DFT results

- V3O7 (I4/mmm, no. 139): DFT-r2SCAN shear modulus 69 GPa, Young modulus 182 GPa
- CsMgAlTe3 (C2/c, no. 15): r²SCAN+rVV10 shear modulus 9 GPa, Young modulus 25 GPa
- Ba2NbAs3 (Pnma): r²SCAN+rVV10 shear modulus 21 GPa, Young modulus 55 GPa
- Nb5C4N (I4/m, no. 87): DFT-r2SCAN shear modulus 199 GPa, Young modulus 490 GPa
- TaNbC2 (P4/nmm): DFT-r2SCAN shear modulus 224 GPa, Young modulus 547 GPa
- ThSbF (P-6m2, no. 187): r²SCAN+rVV10 shear modulus 54 GPa, Young modulus 138 GPa
- Li2ZnMo2O8 (R3): DFT-r2SCAN shear modulus 14 GPa, Young modulus 36 GPa
- Ti2V3Tc4 (P-3m1, no. 164): DFT-r2SCAN shear modulus 112 GPa, Young modulus 289 GPa
- IrO3 (R-3c, no. 167): DFT-r2SCAN shear modulus 103 GPa, Young modulus 244 GPa
- NbMoGe2Sb2 (Pmma, no. 51): DFT-r2SCAN shear modulus 82 GPa, Young modulus 204 GPa
- AlAsS (Pbam, no. 55): r²SCAN+rVV10 shear modulus 17 GPa, Young modulus 42 GPa
- Bi20Se3 (P-3m1, no. 164): r²SCAN+D4 shear modulus 16 GPa, Young modulus 41 GPa
- Ru3Ta7O20 (Cmmm, no. 65): DFT-r2SCAN shear modulus 96 GPa, Young modulus 255 GPa
- ordered Cd0.25Zn0.75Se (I-42m, no. 121): r²SCAN+rVV10 shear modulus 25 GPa, Young modulus 66 GPa
- Mg7Hg6MoTe13I (R3): r²SCAN+rVV10 shear modulus 11 GPa, Young modulus 30 GPa
- Zr6CN3 (R3): DFT-r2SCAN shear modulus 111 GPa, Young modulus 281 GPa